According to r2SCAN+U, MnVO3-I has a bulk elastic modulus of 167 GPa.
According to r2SCAN, MnBe7Sn8Sb16 (manganese beryllium tin antimonide) (I-4) has a bulk elastic modulus of 50 GPa.
According to r2SCAN, Zr2SiAsSe2 (P-4m2) has a bulk elastic modulus of 43 GPa.
According to r2SCAN, Ni2ScSbO6 (R3) has a bulk elastic modulus of 192 GPa.
At the r2SCAN level, Cd8Te7S (F-43m) shows a bulk elastic modulus of 42 GPa.
At the r2SCAN+U level, Sr7YCu8O16 (strontium yttrium copper oxide) (I4/mmm) shows a bulk elastic modulus of 126 GPa.
At the r2SCAN+rVV10 level, CsTl2BS3 (P21/m) shows a bulk elastic modulus of 18 GPa.
At the r2SCAN level, Nb4VS8 (niobium vanadium sulfide) (P6_3/mmc) shows a bulk elastic modulus of 87 GPa.
According to r2SCAN, gadolinium oxynitrate (Aem2) has a bulk elastic modulus of 31 GPa.
At the r2SCAN+rVV10 level, GeNbSe6 (P-1) shows a bulk elastic modulus of 32 GPa.
At the r2SCAN level, Sn11OsO24 (Pmmm) shows a bulk elastic modulus of 213 GPa.
At the r2SCAN+rVV10 level, the Lu-Pd-Bi compound Lu5Pd2Bi (I4/mcm) shows a bulk elastic modulus of 77 GPa.
According to r2SCAN, NaCaRh4Ge4 (sodium calcium rhodium germanide) (P4/mmm) has a bulk elastic modulus of 102 GPa.
According to r2SCAN, MnPtO4 (manganese platinum oxide) (P2_1/c) has a bulk elastic modulus of 237 GPa.
At the r2SCAN+U level, orthorhombic thulium chromite shows a bulk elastic modulus of 215 GPa.
According to r2SCAN+rVV10, InSb2Te (P4/mmm) has a bulk elastic modulus of 57 GPa.